DFT results

1. VWRhAg (space group Pmmm): MACE-MPA-0 (machine-learned potential) (remark: doubtful: it relaxed to a cell whose proportions differ from the given one's by over 8%; without LO-TO splitting) maximum zone-center phonon frequency (no LO-TO splitting) 222 cm-1
2. CrTiSi₃C₅ (space group P3m1), (0001) plane strained biaxially by +1%: GGA-PBEsol (remark: without LO-TO splitting) maximum zone-center phonon frequency (no LO-TO splitting) 803 cm-1
3. Ac₄Se₃STe₂ (space group Cm), -0.5% uniaxial strain parallel to [010]: GGA-PBEsol (remark: without LO-TO splitting) maximum zone-center phonon frequency (no LO-TO splitting) 229 cm-1
4. TiMo₂ (space group Cmmm): EAM (force field) (remark: without LO-TO splitting) maximum zone-center phonon frequency (no LO-TO splitting) 298 cm-1